{"compound": "Ca2Pt3AuGe4", "space_group": "P-4m2, no. 115", "system": "neutral Au self-interstitial (Au_i), 30 atoms per supercell", "method": "LDA", "density of states within about 0.4 eV of the Fermi level [states/eV per atom]": 0.419}
{"compound": "L12-ordered Fe3Pt", "system": "In substituting for Fe (In_Fe), sublattice concentration 1/24", "method": "r²SCAN", "remark": "doubtful: the cells may differ in a second way, such as a distortion that only some of them made, so their differences needn't come from the stated change", "density of states within about 0.4 eV of the Fermi level [states/eV per atom]": 0.702, "spin polarisation near the Fermi level [%]": -69.75, "net spin moment of the cell [μB]": 71.04, "largest spin moment on one atom [μB]": 3.264}
{"compound": "NbRu2Al", "space_group": "Fm-3m, no. 225", "method": "WC", "density of states within about 0.4 eV of the Fermi level [states/eV per atom]": 0.124}
{"compound": "Zr5Sn3P", "space_group": "P63/mcm, no. 193", "system": "Cd substituting for Sn (Cd_Sn), sublattice concentration 1/12", "method": "LDA", "density of states within about 0.4 eV of the Fermi level [states/eV per atom]": 0.595}
{"compound": "MoPt2", "space_group": "Cmcm, no. 63", "system": "Pb substituting for Mo (Pb_Mo), sublattice concentration 1/12", "method": "PBEsol", "density of states within about 0.4 eV of the Fermi level [states/eV per atom]": 0.606}
{"compound": "purple plague (AuAl2)", "space_group": "Fm-3m, no. 225", "system": "vanadium substituting for Au, sublattice concentration 1/8", "method": "LDA", "density of states within about 0.4 eV of the Fermi level [states/eV per atom]": 0.402}
{"compound": "Ag3Cu2", "space_group": "R-3m, no. 166", "system": "Zn substituting for Cu (Zn_Cu) (next to 3 Ag and 9 Cu), sublattice concentration 1/16", "method": "r²SCAN", "density of states within about 0.4 eV of the Fermi level [states/eV per atom]": 0.285}
{"compound": "SrAg2Zn", "space_group": "R3m, no. 160", "system": "neutral Zn vacancy (V_Zn), 32 atoms per supercell", "method": "r²SCAN", "density of states within about 0.4 eV of the Fermi level [states/eV per atom]": 0.429}
{"compound": "Ru2O5", "space_group": "C2/c, no. 15", "method": "BLYP", "density of states within about 0.4 eV of the Fermi level [states/eV per atom]": 0.632}
{"compound": "Sr3Cu9Al2", "space_group": "C2/m, no. 12", "method": "HSE06", "density of states within about 0.4 eV of the Fermi level [states/eV per atom]": 0.371}
{"compound": "BaSbAs2", "space_group": "C2/m", "method": "mTASK", "density of states within about 0.4 eV of the Fermi level [states/eV per atom]": 0.034}
{"compound": "Ti5Ge2Si", "space_group": "Fmmm, no. 69", "system": "neutral Ti on the Ge site (Ti_Ge), 32 atoms per supercell", "method": "r²SCAN+SOC", "density of states within about 0.4 eV of the Fermi level [states/eV per atom]": 0.942}
{"compound": "Zr2N2Te", "space_group": "P-3m1, no. 164", "method": "HISS", "density of states within about 0.4 eV of the Fermi level [states/eV per atom]": 0.063}
{"compound": "Ta2WMoC4", "space_group": "P3m1, no. 156", "system": "Nb substituting for Ta (Nb_Ta) (site 1 of 2), sublattice concentration 1/8", "method": "optB88-vdW", "density of states within about 0.4 eV of the Fermi level [states/eV per atom]": 0.494}
{"compound": "A15 Mo3Ir", "method": "PBEsol", "density of states within about 0.4 eV of the Fermi level [states/eV per atom]": 1.063}
{"compound": "PtCu2Al", "space_group": "P4/mmm, no. 123", "system": "neutral Cu vacancy (V_Cu), 32 atoms per supercell", "method": "r²SCAN", "density of states within about 0.4 eV of the Fermi level [states/eV per atom]": 0.345}
{"compound": "Pu3Al", "space_group": "P4mm, no. 99", "system": "Sn substituting for Al (Sn_Al), sublattice concentration 1/8", "method": "rVV10", "density of states within about 0.4 eV of the Fermi level [states/eV per atom]": 2.338, "net spin moment of the cell [μB]": 0.032, "largest spin moment on one atom [μB]": 3.832}
{"compound": "KErTe2", "space_group": "R-3m", "method": "PBEsol", "density of states within about 0.4 eV of the Fermi level [states/eV per atom]": 1.508, "spin polarisation near the Fermi level [%]": -80.53, "largest spin moment on one atom [μB]": 2.590}
{"compound": "V3NiO8", "space_group": "C2, no. 5", "system": "neutral H at an interstitial site (H_i), 24 atoms per supercell", "method": "PBEsol", "remark": "doubtful", "density of states within about 0.4 eV of the Fermi level [states/eV per atom]": 0.386, "spin polarisation near the Fermi level [%]": -66.76}
{"compound": "ZrTiN2", "space_group": "I41/amd, no. 141", "system": "neutral Ti on the Zr site (Ti_Zr), 32 atoms per supercell", "method": "PBEsol", "density of states within about 0.4 eV of the Fermi level [states/eV per atom]": 0.422}
{"compound": "BaPt3", "space_group": "C2/m, no. 12", "method": "BEEF-vdW", "density of states within about 0.4 eV of the Fermi level [states/eV per atom]": 0.577}
{"compound": "Ca5Zn2Al", "space_group": "Fmmm", "method": "r²SCAN+D3(BJ)", "density of states within about 0.4 eV of the Fermi level [states/eV per atom]": 0.758}
{"compound": "Mg6CoNiO8", "space_group": "P4/mmm", "method": "PBEsol", "remark": "doubtful: the moment doesn't fit the electron count, so bands are partly filled on this k-mesh", "density of states within about 0.4 eV of the Fermi level [states/eV per atom]": 0.359, "spin polarisation near the Fermi level [%]": -53.10, "largest spin moment on one atom [μB]": 2.376}
{"compound": "Mg3PdAl3Ge2", "space_group": "P-62m, no. 189", "method": "HISS", "density of states within about 0.4 eV of the Fermi level [states/eV per atom]": 0.183}